DFT results

Q: What does DFT (r2SCAN) give for a Re_Zn center in Zn4SeS3 (P-43m, No. 215) (an ordered alloy)?
A: The distance from the Re atom to its nearest neighbour, S (charge +2) is 2.27 Å, the displacement of the Re atom from the lattice site (charge +2) is 0.04 Å, the distance from the Re atom to its nearest neighbour, S (charge +1) is 2.31 Å, the displacement of the Re atom from the lattice site (charge +1) is 0.01 Å, the distance from the Re atom to its nearest neighbour, S (charge -1) is 2.38 Å and the displacement of the Re atom from the lattice site (charge -1) is 0.56 Å.